DFT results

Q: What does r2SCAN+D4 give for CeNi<sub>2</sub>Al<sub>3</sub> [P6/mmm]?
A: The spin moment of Ce is 0.55 μB.

Task: estimate the B3LYP result for tetragonal CeRu2Si2 [I4/mmm].
Answer: spin moment of Ce 0.99 μB

Task: estimate the r2SCAN+D4 result for A-type Ce<sub>2</sub>O<sub>3</sub>.
Answer: spin moment of Ce 0.90 μB

Q: What does vdW-DF3-opt2 give for CePt [Cmcm]?
A: The spin moment of Ce is 0.55 μB.

Q: What does PBE+U give for CeMoO<sub>4</sub>Cl [Pc]?
A: The spin moment of Ce is 0.21 μB and the spin moment of Mo is 0.40 μB.

Task: estimate the revPBE result for CeSn<sub>3</sub> [Pm-3m].
Answer: spin moment of Ce 0.76 μB

Q: What does HSE06+D3 give for CeRhAs [Pnma]?
A: The spin moment of Ce is 0.96 μB.

Task: estimate the rev-vdW-DF2 result for CeS [Fm-3m].
Answer: spin moment of Ce 0.56 μB
Experimentally, it has an ordered moment of 0.57 μB (cubic, for Ce, 4.2 K).